At the RPBE on r2SCAN geometries level, vacancy-assisted Cd migration in SiTi (space group Pnma) (substituting for Si, with an Si vacancy partner, cell setting b < c < a, rich conditions bounded by the elemental phases or by spontaneous vacancy formation, other compounds neglected) (remark: the same calculation in r2SCAN missed its lab check; an upper bound; diffusion in real samples may be far faster) shows an Ea for diffusion, equilibrium cv, Ti-rich of 3.85 eV and an Ea for diffusion, equilibrium cv, Si-rich of 5.33 eV.
According to r2SCAN+rVV10, the reaction Ga(C2H5)3(g) → Ga(C2H5)2* + C2H5* (dissociative adsorption; Ga(C2H5)2 goes to the P atom and C2H5 to the In atom) at two bonded surface atoms (bare In and bare P) on bare InP(111)A-(2×2) (cell cross-section 1.80 nm² parallel to the surface) (remark: this method missed its lab check on barriers) has a surface reaction barrier from the adsorbed reactant, E_act of 0.11 eV, a transition-state energy relative to the separated reactants of -0.90 eV, an Ea,rev of 0.73 eV and an overall energy barrier (largest rise from any state to a later one) of 0.11 eV.
At the r2SCAN+rVV10 level, one He atom in GeSe in the amorphous state (most stable location in one simulation box, center-to-nearest-atom distance in undisturbed glass: 3.37 Å, shortest contact: He···Se 3.42 Å) (remark: not checked against measurements; a learned potential made the glass) shows an incorporation energy E_inc (free-gas reference, negative means bound) of -0.02 eV and a zero-point correction to the dissolution energy of 0.02 eV.
At the DD-PBE0 level, self-trapped holes (a peroxide at charge +2) in amorphous In-Ga oxide (In:Ga = 1:5) (within a few Å of an O site at EV, initially d(O–Ga) = 1.85, 1.90 Å and d(O–In) = 2.23 Å) (remark: a learned potential made the glass; not checked against measurements, and a related check on crystals missed; one site in one model) shows a (+2/0) transition level below the conduction band of 2.79 eV and a (+2/0) transition level above the valence band of 1.66 eV.
At the DFT-r2SCAN level, an O atom (neighbours Zn at 1.90 Å (which has 3 O), Zn at 1.93 Å (3 O), Zn at 1.99 Å (4 O), Zn at 2.08 Å (4 O); H at 2.29 Å; 1.85 Å from the defect) at an O vacancy with one H 4.0 Å away (charge 0; as H on metal; the missing O was bonded to 1 Ga and 3 Zn; the metals nearest to the vacant site are Zn at 1.6 Å, Zn at 1.7 Å, Zn at 1.8 Å, Zn at 3.5 Å and Zn at 3.5 Å) in a-InGaZnO (In:Ga:Zn = 1:3:6) (remark: a learned potential made the glass; this form is never the stable one in HSE06) shows a s-like net spin within the atom's PAW radius of 0.005 electrons and a spin-up minus spin-down p occupancy of the atom's PAW sphere of 0.105 electrons.
At the LAK on r2SCAN geometries level, an O atom (bonded to 4 In; 2.80 Å from the defect) at an O vacancy holding one H (charge +1; as H on metal; the missing O was bonded to 3 In and 1 Ga; nearest metals In at 2.1 Å, Ga at 2.2 Å, In at 2.2 Å, In at 2.5 Å and In at 3.4 Å) in a-InGaO (In:Ga = 3:1) (remark: such values missed their lab check; a learned potential made the glass) shows a C_Q (e²qQ/h) of ¹⁷O of 2.15 MHz.
According to r2SCAN molecular dynamics, the recoil ejection of O from the surface of O/Ru(0001) at a coverage of 7.9 atoms/nm² (outward normal impulse on an outermost oxygen atom bound to the surface via 3 ruthenium neighbors, recoil energy 5.819 eV, one trajectory in a 0.76 nm² simulation cell at 0 K) has a local magnetic moment in the atomic spheres of the O at 6.74 fs of 0.00 Bohr magnetons, a local magnetic moment in the atomic spheres of the O at 15.64 fs of 0.95 Bohr magnetons, a local magnetic moment in the atomic spheres of the O at 29.13 fs of 1.28 Bohr magnetons, a local magnetic moment in the atomic spheres of the O at 43.7 fs of 1.41 Bohr magnetons and a local magnetic moment in the atomic spheres of the O at 67.7 fs of 1.49 Bohr magnetons.
According to PBEsol on HSE06 geometries, a Ru-on-Zr substitution in monoclinic O₂Zr (space group P2₁/c) (charge +1, spin 3/2, about C1 symmetry, nucleus: Zr with 7 O at 2.04 to 2.25 Å, 3.2 Å from the atom with the most spin) (remark: hardly checked against measurements for such a metal; the isotropic part is numerically unsure by about 3 MHz; the isotropic part lacks core polarization) has an isotropic hyperfine parameter a for zirconium-91 of -8.09 MHz.
At the DFT-r2SCAN level, a Ga atom (with a share of the trapped electrons; neighbours O at 1.86, 1.93 and 1.93 Å; nearest metal Ga at 2.45 Å; 2.62 Å from the defect) at interstitial H (charge -1; as a hydroxyl; nearest metals Zn at 2.5 Å, In at 2.6 Å, In at 2.6 Å, Ga at 2.6 Å and In at 2.9 Å) in a-InGaZnO (In:Ga:Zn = 3:1:1) (remark: such values missed their lab check; a learned potential made the glass; metals trap two of the electrons, and in HSE06 such forms are almost never as stable as charge +1; includes a lasting rearrangement of the glass) shows a C_Q (e²qQ/h) of ⁷¹Ga of -33.7 MHz and a η (EFG) of 0.34.
According to DFT-r2SCAN, a Mg–In defect pair (Mg_Ga–In_Ga) in GaN (charge -1, Cs symmetry, local vibrational mode: the highest of 3, in a phonon gap) has an angle between the c axis and the displacement of the defect Mg atom of 89 °.
According to HISS, a Cu-on-Sn substitution in cassiterite (O₂Sn) (net spin moment: 3 μB for charge 0, 2 μB for charge -1) (remark: the spin is unsure; this method missed its lab check) has a (0/-1) acceptor level above the valence band of 1.44 eV and a (0/-1) acceptor level below the conduction band of 2.61 eV.
According to PBEsol ΔSCF on r2SCAN+rVV10 geometries, a Si atom (in a molecule with no bond to the surface; bonded to 3 O and C) of intact adsorbed SiMe(OMe)3 on α-cristobalite SiO₂(101) surface with 4.9 single silanol groups per nm² (adsorbate coverage of 0.61 per nm²) (remark: not checked against measurements) has a core-level Si 2p3/2 binding-energy shift (relative to Si bonded to 3 O and C in gaseous SiMe(OMe)3) of 0.90 eV.
At the harmonic transition-state theory on RPBE//rev-vdW-DF2 level, loss of one H atom from adsorbed C₂H₂ to the surface, forming CHC* and H*, on Al-terminated Ni₂Al₃(101̄1) shows a decadic logarithm of the forward rate coefficient in s⁻¹ at 200 °C of -2.7, a decadic logarithm of the forward rate coefficient in s⁻¹ at 300 °C of 0.1, a decadic logarithm of the forward rate coefficient in s⁻¹ at 400 °C of 2.1, a log10 of the reverse rate constant in s⁻¹ at 300 °C, per site at unit coverages of 4.1 and a log10 of the reaction probability per incident gas molecule at 300 °C of 0.0.
According to r2SCAN+rVV10, the reaction Hf(THF)* + THF(g) → Hf(THF)2* at a top Hf atom (originally bonded to 6 F) on HfF4(100) (1.52 nm² cell) (remark: not checked against measurements) has a ΔE_uptake of the ligand of -1.07 eV.
According to DFT-r2SCAN, Mn in bcc Mo (at the Σ3 (110) twist GB) (taking the place of molybdenum atoms, 1.19 solute atoms per square nanometre) (remark: the functionals differ on the solute's moment) has a magnetic moment of the Mn impurity of 3.31 Bohr magnetons.
At the HISS level, an F-decorated As vacancy near the Al₂O₃ interface on the As-terminated GaAs(001) surface (d = 0.7 Å into GaAs, interface 1: upper As-term. GaAs(001)/Al₂O₃) (remark: one site in one model; shallow levels aren't counted; its depth differs with its charge) shows a stable charge state for EF from EV to EC in GaAs of 0.00 e.